{"formula": "YMnAs2(100) slab", "sg": "P4/nmm", "case": "thickness t = 3.9 Å", "xc": "r2SCAN", "average DOS within approximately ±0.2 eV of the Fermi level [states/eV per atom]": 0.634, "spin polarization near the Fermi level [%]": 4.88, "largest atomic spin magnetic moment [μB]": 3.294}
{"formula": "Mo2Cr(110) slab", "sg": "I4/mmm", "case": "thickness t = 10.9 Å", "xc": "WC", "remark": "doubtful", "average DOS within approximately ±0.2 eV of the Fermi level [states/eV per atom]": 0.887}
{"formula": "Mo (molybdenum)", "sg": "Im-3m", "xc": "PBE", "average DOS within approximately ±0.2 eV of the Fermi level [states/eV per atom]": 0.623, "Fermi-surface average of v_F [10⁵ m/s]": 8.036}
{"formula": "Ti5Te4(001) slab", "sg": "I4/m", "case": "thickness t = 5.6 Å", "xc": "optB88-vdW", "average DOS within approximately ±0.2 eV of the Fermi level [states/eV per atom]": 1.005}
{"formula": "NbSSe", "sg": "P-3m1", "case": "nanosheet, 4 monolayers", "xc": "LDA", "average DOS within approximately ±0.2 eV of the Fermi level [states/eV per atom]": 0.880}
{"formula": "IrNi2Cu(110) slab", "sg": "Pmmm", "case": "thickness t = 4.2 Å", "xc": "PW91", "average DOS within approximately ±0.2 eV of the Fermi level [states/eV per atom]": 1.949}
{"formula": "zinc-blende iron mononitride(110) slab", "case": "thickness t = 10.5 Å", "xc": "r2SCAN", "average DOS within approximately ±0.2 eV of the Fermi level [states/eV per atom]": 0.624}
{"formula": "PdNi2", "sg": "P-3m1", "xc": "r2SCAN", "average DOS within approximately ±0.2 eV of the Fermi level [states/eV per atom]": 1.195, "Fermi-surface average of v_F [10⁵ m/s]": 3.144, "spin polarization near the Fermi level [%]": -73.95, "largest atomic spin magnetic moment [μB]": 0.925}
{"formula": "SnMoS4", "sg": "C2/m", "case": "sheet, 2 layers", "xc": "PBE+D3(BJ)", "average DOS within approximately ±0.2 eV of the Fermi level [states/eV per atom]": 0.355}
{"formula": "InGaSe3", "sg": "R3m", "case": "nanosheet, 2 monolayers", "xc": "LDA", "remark": "doubtful", "average DOS within approximately ±0.2 eV of the Fermi level [states/eV per atom]": 0.072}
{"formula": "CoNiGeSi", "sg": "P21", "case": "(100) surface, 9.0 Å film", "xc": "r2SCAN", "average DOS within approximately ±0.2 eV of the Fermi level [states/eV per atom]": 0.512}
{"formula": "MgZnSe2", "sg": "P4/mmm", "xc": "PBE", "remark": "doubtful", "average DOS within approximately ±0.2 eV of the Fermi level [states/eV per atom]": 0.139}
{"formula": "Fe", "sg": "Im-3m", "xc": "PBEsol", "average DOS within approximately ±0.2 eV of the Fermi level [states/eV per atom]": 0.890, "Fermi-surface average of v_F [10⁵ m/s]": 4.358, "spin polarization near the Fermi level [%]": 44.95, "largest atomic spin magnetic moment [μB]": 2.091, "experiment": "ordered moment 2.18 μB (for Fe, spin moment, 3d plus 4s, neutron diffraction)"}
{"formula": "PtPdGeSi", "sg": "Pmn21", "case": "(100) surface, 3.6 Å film", "xc": "PBEsol", "average DOS within approximately ±0.2 eV of the Fermi level [states/eV per atom]": 0.582}
{"formula": "SbVSe4(110) slab", "sg": "Imma", "case": "thickness t = 5.2 Å", "xc": "PBE", "remark": "doubtful", "average DOS within approximately ±0.2 eV of the Fermi level [states/eV per atom]": 0.402}
{"formula": "FePdSi4", "sg": "R-3m", "xc": "LDA", "average DOS within approximately ±0.2 eV of the Fermi level [states/eV per atom]": 0.406}